the aqueous cleavage of the Si-Sb bond of SiH2(OH)-SbH2 (a cluster model of antimony-doped silicon) by HF, 3 further explicit waters, etchant at 1 mol/L, associative path; ωB97M-V/SMD//B3LYP-D4 (remark: this method missed its lab check); relative electronic energy of the product complex (separated reactants set to zero) -113.6 kJ/mol
otherwise hydrogen-covered germanium (001)-(2×1) surface, reaction SiH4(g) → SiH3* + H* (dissociative adsorption; SiH3 goes to the Ge atom and H to the Sn atom) at the two atoms of one dimer (bare Ge and bare Sn), 2.56 nm² cell; HSE06-D3(BJ)//r2SCAN+rVV10 with a ωB97M-V cluster correction (remark: not checked against measurements); pre-reaction adsorption energy, negative when bound -0.36 eV; reaction energy relative to the separated reactants -1.45 eV